{"formula": "diffusion of the pair of substitutional Cl and a vacancy on Ru sites along the Σ5 (210)[001] symmetric tilt grain boundary in CsCl-type RuAl", "xc": "RPBE", "remark": "not checked against measurements; may depend on the cell's width", "energy barrier to migration along [001] [eV]": 1.73, "lowest-direction migration energy relative to bulk [eV]": -0.42, "migration barrier in the easiest direction minus the bulk's, plus the segregation energy [eV]": -1.99}
{"formula": "Ta(NtBu)(NEt2)3 adsorbed on a free monolayer of h-BN", "case": "non-dissociative adsorption, θ = 0.74 nm⁻²", "xc": "r2SCAN+rVV10", "remark": "not checked against measurements", "adsorption energy (negative if bound) [eV]": -0.97}
{"formula": "amorphous Ga-Zn oxide (Ga:Zn = 1:5)", "case": "Zn atom (bonded to 4 O; 3.53 Å from the defect) at an O vacancy (charge 0; the missing O was bonded to 2 Ga and 1 Zn; nearest metals Ga at 1.6 Å, Ga at 1.8 Å, Zn at 2.5 Å, Zn at 3.0 Å and Zn at 3.4 Å)", "xc": "HSE06 on r2SCAN geometries", "remark": "such values missed their lab check; a learned potential made the glass", "⁶⁷Zn NQCC (C_Q) [MHz]": -12.5}
{"formula": "single W adatom at an A step (with a square microfacet) of Cu(111)", "xc": "transition-state theory on r2SCAN+rVV10", "remark": "this method missed its lab check on barriers; the adatom is metastable, as it's lower once it enters or rearranges the surface", "Γ_hop per path for step descent at 25 °C [s⁻¹]": 0.15, "Γ_hop per path for step descent at 100 °C [s⁻¹]": 61, "Γ_hop per path for step descent at 250 °C [s⁻¹]": 60000, "Γ_hop per path for step descent at 400 °C [s⁻¹]": 2.7e+06}
{"formula": "quartz-type germanium dioxide", "case": "pair made of N incorporated on the O sublattice and Al incorporated on the Ge sublattice, charge +1, spin 1/2, about C1 symmetry, nucleus: O with 1 N at 1.33 Å and 1 Ge at 1.88 Å, part of the defect, 1.33 Å from the atom with the most spin", "xc": "HSE06", "smallest-magnitude principal value of the ¹⁷O hyperfine tensor [MHz]": 14.9, "¹⁷O HFC principal value A_ii (second largest in magnitude) [MHz]": 19.4, "¹⁷O A-tensor eigenvalue of largest magnitude [MHz]": -138, "core-polarization contribution to the ¹⁷O isotropic hyperfine coupling constant [MHz]": 42.3}
{"formula": "amorphous InGaZnO4 with a low mass density of 5.24 g cm⁻³", "case": "O atom (bonded to 1 In, 2 Ga and 1 Zn; to 1 In, 1 Ga and 1 Zn without the defect; 3.36 Å from the defect) at an O vacancy with one H 3.1 Å away (charge -1; as H on metal; the missing O was bonded to 1 In, 2 Ga and 1 Zn; the metals nearest to the vacant site are Zn at 1.6 Å, In at 2.0 Å, Ga at 2.3 Å, In at 3.2 Å and Ga at 3.4 Å)", "xc": "HSE06 on r2SCAN geometries", "remark": "such values missed their lab check; a learned potential made the glass; it may ionize in a larger cell; metals trap two of the electrons, and in HSE06 such forms are almost never as stable as charge +1", "C_Q(¹⁷O) [MHz]": -2.49}
{"formula": "thermal (plasma-free) ALD of Mo on Mo(110), Mo(C6H6)(CO)3 + NH3 chemistry", "case": "doses: 10 Pa for 2 s then 100 Pa for 10 s, with 5 s purges", "xc": "a mean-field microkinetic model on RPBE//rev-vdW-DF2 (worse than guessing on published processes)", "remark": "this model missed its lab check; the model has no sink for the precursor's carbon, so any that stays limits growth; self-limited growth, with solid C favoured; the precursor alone deposits more if its residues can form a compound; not yet steady; growth that counts as self-limited may still rise with the dose", "net Mo growth per cycle at 300 °C [atoms/nm²]": 0.88}
{"formula": "Si-O bond-breaking step in wet etching of low-k SiCOH (modeled by the Si(CH3)2(OH)-OSi(OH)3 cluster) by aqueous H2PO4⁻", "case": "3 extra explicit H2O, [etchant] = 1 M, associative pathway", "xc": "ωB97M-V/SMD//B3LYP-D4", "remark": "this method missed its lab check", "ΔG(separated reactants → reactant complex) at 25 °C [kJ/mol]": -9.8, "ΔG(INT1, adduct) at 25 °C relative to separated reactants [kJ/mol]": 82.3, "ΔG of TS2 vs. separated reactants (H transfer, 25 °C) [kJ/mol]": 93.2, "Gibbs free energy change from the separated reactants to the second intermediate, an adduct, at 25 °C [kJ/mol]": 70.0, "free energy of TS3 with respect to the isolated reactants at 25 °C for Si–O bond cleavage with 2 hydrogen transfers [kJ/mol]": 90.2, "relative Gibbs energy of the post-reaction complex (25 °C, separated reactants as zero) [kJ/mol]": -1.0}
{"formula": "beta-silicon carbide", "case": "Pt incorporated on the Si sublattice, net spin moment: 0 μB for charge +2, 1 μB for charge +1", "xc": "HISS + one-dimensional multiphonon theory with HSE06 coupling", "remark": "the same atoms are lower as another defect; the carrier changes its orbital on the way; from an extrapolated curve; other routes probably dominate; such values missed their lab check badly, and real capture can be far faster", "direct nonradiative multiphonon electron capture cross section at T = 300 K, initial charge state +2 [cm²]": 3.7e-23}
{"formula": "luzonite Ga3AlAs4", "sg": "P-43m", "case": "interstitial Fe, an ordered alloy", "xc": "HSE06", "remark": "a lower state may be missing; less sure for a partly filled d or f shell; this method missed its lab check", "trap level E_t − E_v (+/0) [eV]": 1.59, "trap depth E_c − E_t (+/0) [eV]": 0.08}
{"formula": "HCOOH-adsorbed hydroxylated wurtzite ZnO(0001) slab with 5.6 bridging OH/nm²", "case": "non-dissociative adsorption, θ = 0.92 nm⁻²", "xc": "r2SCAN+rVV10", "remark": "the slab has an unscreened polarization field; at best metastable, as a reacted form is lower in r2SCAN+rVV10; a bond of the surface opens", "adsorbate charge state from Bader charge analysis (net charge, electron gain negative) [e]": -0.20, "change in vacuum level on adsorption [eV]": 0.97}
{"formula": "aqueous cleavage of the Ga-O bond of Ga(OH)2(H2O)-OSn(OH)3 (a cluster model of an oxide of In, Ga, Zn or Sn, such as IGZO or ITO) by acid hydrolysis with H3O⁺", "case": "microsolvated by 3 additional H2O, c(etchant) = 1 mol/L, bond hydrolysis", "xc": "r2SCAN-D4/SMD//B3LYP-D4", "remark": "this method missed its lab check; a structure keeps a stray imaginary mode; includes the metal's uptake of water; the metal may hold too few waters; forms with a further bridge, which can be much lower, were left out", "ΔG(separated reactants → reactant complex) at 25 °C [kJ/mol]": -84.6}